DFT results

BGa$_{3}$P$_{4}$ (P-4m2) by HSE06 -> formation enthalpy -0.33 eV atom⁻¹
Al$_{4}$Pt$_{2}$Ru (R-3m), +2% uniaxial strain along [0001], other dimensions held by PBEsol (remark: without LO-TO splitting) -> highest optical phonon frequency at Γ 338 cm-1
CClF3 (Cmc21), at 4 GPa by MACE-MPA-0+D3(BJ) (machine-learned potential) -> lowest zone-center optical phonon frequency (negative if imaginary) 73.26 cm-1
CuPSSi (R3m) by PBEsol (remark: doubtful: the gap is so narrow that the bands may be crossed or inverted) -> calculated smallest direct gap 0.827 eV
VPdAl2 (P4/mmm) by r2SCAN+SOC -> average DOS within approximately ±0.2 eV of the Fermi level 0.627 states/eV per atom, ⟨v$_{F}$⟩ 3.547 10⁵ m/s
BaF$_{6}$Sn (Cmme) by HSE06 -> average volume per atom 14.9 Å3/atom
Ag$_{2}$Au (I4/mmm), +3% biaxial strain in the (001) plane by LDA -> average DOS within approximately ±0.2 eV of the Fermi level 0.272 states/eV per atom, ⟨v$_{F}$⟩ 11.92 10⁵ m/s, mean biaxial stress (tension positive) 1.183 GPa
KLiMoO$_{4}$ (I-4), on the lattice of LiAgMoO4 by HSE06+BSE -> binding energy of the first direct exciton 3.156 eV, lowest dipole-allowed exciton energy 3.216 eV, refractive index at 589 nm including excitonic effects 1.739